Calculated properties

formula	space group	system	functional	remark	result
diamond cubic Si	Fd-3m	Ga on Si's site next to In on Si's site, net spin 0 μB at charge 0 and 1 μB at charge -1	DD-r²SCAN	-	(0/−) thermodynamic transition level above the valence band edge 0.58 eV; (0/−) thermodynamic transition level below the conduction band edge 0.57 eV
the gas-phase reaction MoCl4(NCMe)2 → MoCl4(NCMe) + MeCN	-	NCMe: acetonitrile	a collision-limit estimate on ωB97M-V//PBE0-D3(BJ)	not checked against measurements; at the collision or kT/h limit	log₁₀ of the upper-bound high-pressure-limit rate coefficient in s⁻¹ at 200 °C 13.0
GaSb (gallium antimonide)	-	copper-for-gallium substitution, charge -2, no free-carrier scattering, 1e20 defects/cm³	PBEsol (partly with r²SCAN force constants) + T-matrix and Boltzmann transport	the same calculation in r2SCAN missed its lab check on dopants that give free carriers; the defect's scattering is probably a little low; the host's gap nearly or wholly closes in this functional	avg. phonon-defect relaxation rate 1/τ_def (f = 0.5 THz) 0.039 ns⁻¹; avg. phonon-defect relaxation rate 1/τ_def (f = 1 THz) 1.2 ns⁻¹; avg. phonon-defect relaxation rate 1/τ_def (f = 1.5 THz) 10 ns⁻¹; avg. phonon-defect relaxation rate 1/τ_def (f = 2 THz) 9.8 ns⁻¹; avg. phonon-defect relaxation rate 1/τ_def (f = 3 THz) 1.5 ns⁻¹
tetragonal BaTiO3	P4mm	Sr on Ba's site, with the pure elements as reservoirs	rev-vdW-DF2 with HSE06 band edges	the perfect host is probably unstable at 0 K; not checked against measurements	defect formation energy at mid-gap -0.05 eV; ground-state defect charge for EF − EV = Eg/2 0.00 e
beta-Ga2O3	C2/m	Re on Ga's site, on the Ga site with 6 O neighbours at a mean 2.00 Å, net spin 2 μB at charge +2 and 3 μB at charge +1	HSE	the carrier changes its orbital on the way; the host also self-traps holes; from an extrapolated curve; such barriers missed their lab check, and real ones can be far lower	classical hole capture barrier at charge +1 from the configuration coordinate diagram 0.17 eV
rearranged clean β-Si3N4(0001) + 4.0 H(ads) per nm²	-	reaction 1/2 H2(g) → H(surface), 1.50 nm² cell	HSE06//r²SCAN+rVV10	not checked against measurements; its edge-sharing tetrahedra may be unusually reactive	mean energy of reaction for building up this coverage from zero -1.45 eV; interval-averaged reaction energy (coverage from 2.7/nm² to the current coverage) -1.45 eV
amorphous In-Ga-Zn oxide (In:Ga:Zn = 1:2:1)	-	O atom (bonded to 2 Ga and 1 Zn; 3.48 Å from the defect) at an O vacancy with one H 3.3 Å away (charge -1; as H on metal; the missing O was bonded to 2 Ga and 1 Zn; the metals nearest to the vacant site are In at 1.5 Å, Ga at 1.8 Å, Zn at 2.1 Å, In at 3.2 Å and Ga at 3.3 Å)	LAK on r²SCAN geometries	such values missed their lab check; a learned potential made the glass; metals trap two of the electrons, and in HSE06 such forms are almost never as stable as charge +1	nuclear quadrupole coupling constant C_Q of ¹⁷O 5.14 MHz
amorphous In-Ga-Zn oxide (In:Ga:Zn = 3:1:1)	-	In atom (bonded to 5 O; 3.84 Å from the defect) at an O vacancy holding one H (charge +1; as H on metal; the missing O was bonded to 2 In and 1 Ga; nearest metals Ga at 1.8 Å, In at 2.1 Å, In at 2.6 Å, In at 3.2 Å and In at 3.7 Å)	r²SCAN	such values missed their lab check, which had only other elements; a learned potential made the glass	¹¹⁵In quadrupolar coupling constant C_Q 252 MHz; η (EFG) 0.48
single Ca atom on free-standing graphene with a divacancy, 4 rim atoms replaced by N and O in turn	-	-	RPBE on r²SCAN+rVV10 geometries	the same calculation in r2SCAN+rVV10 missed its lab check	−ΔE_ads at the most stable site, relative to the free atom 3.08 eV; saddle-point energy for passing through, measured from the free-atom limit -1.75 eV; energy at the most stable site relative to an adatom on the pristine sheet -2.72 eV; energy difference between the penetration transition state and an adatom on the pristine sheet, positive if the transition state is higher -1.40 eV
monoclinic HfO2	P21/c, #14	tungsten-for-hafnium substitution neighboring a barium-for-hafnium substitution, charge -2, spin 1, about C1 symmetry, nucleus: O with 1 W at 1.97 Å, 1 Hf at 2.01 Å and 1 Ba at 2.56 Å, 1.97 Å from the atom with the most spin	r²SCAN on HSE06 geometries	-	¹⁷O quadrupole coupling constant -2.96 MHz; net spin within the atom's Voronoi cell 0.069 electrons
Si–N bond-breaking reaction of Si(NH2)F2-NHSiH3 (a cluster representing silicon nitride) with HF and H3PO4 in water	-	3 further explicit waters, etchant at 1 mol/L, its parts already together, associative path	r²SCAN-D4/SMD//B3LYP-D4	this method missed its lab check; the change with temperature is unreliable; probably overstates the barrier, as another protonated group would leave first; ωB97M-V's Si-N barriers are far below those from measured etch rates	log10(k_Eyring/s⁻¹) per bond at 80 °C with 1 mol/L pre-associated etchant 0.9; log10(k_Eyring/s⁻¹) per bond at 160 °C with 1 mol/L pre-associated etchant 3.2
cubic NbN (niobium nitride)	Fm-3m, #225	under a constant hydrostatic pressure of 8 GPa, in shear on (110) along [1-10], other stresses relaxed, stress and strain counted from the hydrostatic state	r²SCAN	in r2SCAN the structure is unstable, or nearly so, even before it's strained	relative volume change at 1.4% shear strain 0.0 %; relative volume change at 3.5% shear strain 0.2 %; relative volume change at 7% shear strain 0.8 %; relative volume change at 10.5% shear strain 1.7 %; relative volume change at 14% shear strain 2.9 %; relative volume change at 17.5% shear strain 4.2 %
the intermediate in the aqueous cleavage of the Ge-Si bond of GeH2(SiH3)-SiH3 (a cluster model of SiGe) by HF	-	1 further explicit water, etchant at 1 mol/L, direct path with no adduct; at this point: with the bond broken and a new group on the center	B3LYP-D4/C-PCM	-	Ge-Si bond distance (bond to the leaving group) 4.345 Å; length of the new Ge-F bond 1.857 Å; new bond–leaving group bond angle 75 °
•Si≡O3 defect near the interface of SiO2 on Si-strained Si0.5Ge0.5(001)	-	3.6 Å into the amorphous SiO2 from interface 2, total charge 0, reaction: Si-H + H′2 → Si-H′ + HH′	RPBE + transition-state theory with a kT/h prefactor	one path at one site in one model; an end point may not be fully relaxed; the same calculation in HSE06 missed its lab check	base-10 logarithm of the zero-point-corrected forward rate in s⁻¹ at 125 °C -14.5; base-10 logarithm of the zero-point-corrected forward rate in s⁻¹ at 400 °C -3.1
Ge	-	hydrogen interstitial neighboring a substitutional carbon atom, at the measured lattice, charge 0, spin 1/2, about C3v symmetry, nucleus: Ge with 4 Ge at 2.44 to 2.45 Å, 5.98 Å from the atom with the most spin, mean of 3 alike	HSE	the isotropic part lacks core polarization	germanium-73 hyperfine tensor eigenvalue closest to zero -9.61 MHz; ⁷³Ge principal hyperfine coupling constant of intermediate magnitude -9.87 MHz; ⁷³Ge A-tensor eigenvalue of largest magnitude -13.3 MHz
polar orthorhombic Hf0.5Zr0.5O2(111) thin film (space group Pca2_1) with iridium (111) top and bottom electrodes shorted together	-	6 cation planes thick, ordered alloy, fcc Ir strained to fit the film, abrupt single-domain model, polarization counted from cubic fluorite, with 1/2 O added for each outermost cation at its top interface, polarized away from the top interface	LDA on r²SCAN+rVV10 geometries	not checked against measurements	ΔΦBn (top interface, vs. stoichiometric interface) 0.68 eV
amorphous In-Ga oxide (In:Ga = 3:1)	-	In atom (bonded to 5 O; 3.76 Å from the defect) at interstitial H (charge -1; as H on metal; nearest metals In at 1.7 Å, In at 2.0 Å, In at 3.0 Å, In at 3.3 Å and In at 3.4 Å)	HSE06 on r²SCAN geometries	such values missed their lab check, which had only other elements; a learned potential made the glass; usually not the lowest form at this charge	¹¹⁵In quadrupolar coupling constant C_Q 212 MHz
near-interface C_Si in SiO2/4H-SiC (polar faces)	-	1.4 Å into the 4H-SiC from interface 2, the C face, (000-1), of 4H-SiC against SiO2	HISS	one site in one model; a metastable level in HSE06; includes a wider rearrangement of the stack; the same calculation in HSE06 missed its lab check	trap energy ET − EV for the +2/+1 transition, with EV of 4H-SiC 1.43 eV
adsorbed O2 on Me-amd-precovered (1.9 nm⁻²) Ru(0001)	-	1.59 nm² cell, Me-amd: N,N'-dimethylacetamidinate	rev-vdW-DF2	this method missed its lab check on clean surfaces; an adsorbed state may be short-lived; only a state on top of the layer, and a chemisorbed one may have been missed	adsorption energy, with more negative values meaning stronger binding -0.40 eV
rutile TiO2	P42/mnm	Al on Ti's site next to F on O's site, charge -1, spin 1/2, about C1 symmetry, nucleus: Ti with 6 O at 1.88 to 2.06 Å, 2.89 Å from the atom with the most spin	PBEsol on HSE06 geometries	-	net spin within the atom's Voronoi cell 0.106 electrons
hawleyite (CdS)	-	palladium interstitial, with the pure elements as reservoirs	HSE	a lower state may be missing; a hybrid suits this metal reservoir poorly; not checked against measurements	defect formation energy at mid-gap 1.04 eV; ground-state defect charge for EF − EV = Eg/2 0.00 e; formation energy (charge +2, Fermi level at VBM) 0.07 eV; formation energy (charge +1, Fermi level at VBM) 0.10 eV; formation energy (charge 0, Fermi level at VBM) 1.04 eV
SiH4(ads) → SiH3(ads) + H(ads) on CoSi2(111) (Si termination, Cl precoverage 9.9 nm⁻²)	-	1.12 nm² cell	rev-vdW-DF2	the layer has a lower arrangement that the search missed; the surface itself rearranges; the layer rearranges into a higher form than its reference, and a lower one may exist; may include a further rebuilding of the surface	stretched Si-H bond length in the TS geometry (bond breaking) 1.97 Å; magnitude of the imaginary vibrational wavenumber at the saddle point, slab kept rigid 902 cm^-1; net Bader charge on the adsorbate in the activated complex -0.13 e; ZPE correction to Ea,fwd -0.03 eV
Ga_Si near the interface of the Si3N4-capped polar faces of Al0.25Ga0.75N	-	2.8 Å into the amorphous Si3N4 from interface 2, the N face, (000-1), of Al0.25Ga0.75N against Si3N4, at a site bonded to 4 N	HSE	one site in one model; a metastable level; involves a charge at which the stack's own anions bond to each other; not converged with the cell's size; this method missed its lab check; includes rebonding	ΔQ between the relaxed geometries of charge states +1 and 0 4.2 amu^½ Å
single Al atom adsorbed at an A-type, square-microfaceted step of Au(111)	-	-	transition-state theory on RPBE with r²SCAN+rVV10's prefactor	the same calculation in r2SCAN+rVV10 missed its lab check on barriers; a lower site may have been missed; the adatom is metastable, as it's lower once it enters or rearranges the surface; only a scale, as the barrier is under 3 kT	step-down hop rate per path at 250 °C 2.7e+11 s⁻¹; step-down hop rate per path at 400 °C 4.7e+11 s⁻¹
tetragonal SrTiO3	I4/mcm, #140	tungsten-for-titanium substitution, net spin 0 μB at charge +2 and 1 μB at charge +1	HSE	depends on the cell's size; may include a distortion of the host itself	(2+/+) thermodynamic transition level above the valence band edge 3.30 eV; (2+/+) thermodynamic transition level below the conduction band edge 0.06 eV
gaseous Se(tBu)Cl	-	name: (tert-butyl)chloroselenium	G0W0@ωB97X-D3(BJ)//ωB97X-D3(BJ)	-	ionisation energy of occupied level 7, counted from the highest, degenerate levels grouped 13.6 eV; ionisation energy of occupied level 8, counted from the highest, degenerate levels grouped 14.3 eV; ionisation energy of occupied level 9, counted from the highest, degenerate levels grouped 15.6 eV; ionisation energy of occupied level 10, counted from the highest, degenerate levels grouped 16.0 eV; ionisation energy of occupied level 11, counted from the highest, degenerate levels grouped 18.2 eV
hexagonal La2O3	-	oxygen vacancy defect neighboring a nitrogen-for-oxygen substitution, charge 0, spin 1/2, on the O site with 6 La at a mean 2.73 Å and the O site with 4 La at a mean 2.39 Å, about Cs symmetry, nucleus: La with 6 O at 2.30 to 2.74 Å, 5.66 Å from the atom with the most spin	HSE	the isotropic part lacks core polarization	smallest-magnitude principal value of the ¹³⁹La hyperfine tensor 87.1 MHz; lanthanum-139 principal hyperfine constant A2 (second largest in magnitude) 87.6 MHz; ¹³⁹La A-tensor principal component (largest in magnitude) 143 MHz
MgF2 (110)	-	ligand transfer F* + SiBr4 → Br* + SiFBr3, which hands Br to a top Mg atom (originally bonded to 5 F), 1.58 nm² cell	r²SCAN+rVV10	the ligand ends on another atom	r(Br-Mg) in the product, atoms meant to bond 3.90 Å
In-Ga-Zn oxide (amorphous, 2:3:1 metal atomic ratio)	-	O atom (bonded to 1 In, 2 Ga and 1 Zn; 2.96 Å from the defect) at an O vacancy (charge 0; the missing O was bonded to 1 In and 2 Ga; nearest metals Ga at 1.7 Å, Ga at 1.8 Å, In at 2.6 Å, In at 3.2 Å and Zn at 3.5 Å)	HSE06 on r²SCAN geometries	such values missed their lab check; a learned potential made the glass	nuclear quadrupole coupling constant C_Q of ¹⁷O 3.20 MHz
a-GaZnO (Ga:Zn = 1:5)	-	O atom (bonded to 1 Ga and 2 Zn at 1.82 to 1.96 Å) (the higher in coupling of 2 such), defect-free, quenched sample 7	LAK on r²SCAN geometries	such values missed their lab check; a learned potential made the glass	nuclear quadrupole coupling constant C_Q of ¹⁷O 4.94 MHz
AlN (aluminum nitride)	-	magnesium-for-aluminum substitution neighboring a calcium-for-aluminum substitution, in its lowest form at each charge	HSE	not checked against measurements	charge-state -1 relaxation volume, Fermi level pinned to the valence band edge 16.8 Å3; ΔV_rel (q = -1, EF = EC) 9.8 Å3; slope of defect formation energy vs. (001) biaxial tensile strain, charge state -1, Fermi level at VBM -516 meV/%; minimum ∂E_form/∂ε over orientations, uniaxial tension along [100] with lateral relaxation, charge state -1, Fermi level at Ev -184 meV/%; upper limit over orientations of the formation energy vs. tensile strain slope, uniaxial stress along [100], charge -1, Fermi energy at the valence band edge -183 meV/%
titanium substituted for silicon at the (011) twin boundary in MnP-structured NiSi	-	1.51 solute atoms per nm²	r²SCAN	the solute's site lies off the boundary plane	minimum Ti-Ni distance 2.37 Å; minimum Ti-Si distance 2.70 Å; titanium solute charge by Bader partitioning 1.46 e; change in grain boundary normal expansion with respect to the clean boundary 0.10 Å